First-principles data

r2SCAN+rVV10 predicts that the band of the O-H stretch of OH bonded to Al (2 modes per cell) on AlN(0001) with OH and H₂O coadsorbed in a 3:1 ratio and occupying all top-layer Al sites (simulation cell of 1.0 nm²) (remark: the slab has an unscreened polarization field; noisy force constants) has a Cartesian force constant between the bond's two atoms (along the bond) of 49.1 eV/Å². r2SCAN+rVV10 gives the band of the O-H stretch of hydrogen-bonded OH bonded to two Ga (the 4th highest in wavenumber of 4 such; 2 modes per cell) on hydroxylated β-Ga₂O₃(010) slab carrying 5.8 bridging and 5.8 terminal OH groups per square nanometer (simulation cell of 1.4 nm²) (remark: noisy force constants) a Cartesian force constant between the bond's two atoms (along the bond) of 30.8 eV/Å². r2SCAN+rVV10 predicts that the band of the O-H stretch of hydrogen-bonded OH bonded to Si (the highest in wavenumber of 3 such; one mode per cell) at the reacting site after the step O-H* + SiMe3(NMe2) → O-SiMe2(NMe2)* + CH4 on a-SiO₂ (4.1 OH/nm²) (simulation cell of 1.5 nm²) (remark: one small patch, and a learned potential made the glass; noisy force constants; the product may have lower forms) has a Cartesian force constant between the bond's two atoms (along the bond) of 39.8 eV/Å².